Simulation summary

formula & theory & remark & minimum Rh(ads)-Rh(surf) bond distance [Å] & smallest bond length between Cl of the adsorbate and Rh of the surface [Å] & rhodium–chlorine bond length in the adsorbate [Å] & rhodium–phosphorus bond length in the adsorbate [Å] & fluorine–phosphorus bond length in the adsorbate [Å] \\
\hline
RhCl(PF3)/Rh(211) & rev-vdW-DF2 & some starts fell apart, so it may be short-lived & 2.61 & 2.33 & 2.43 & 2.15 & 1.58 \\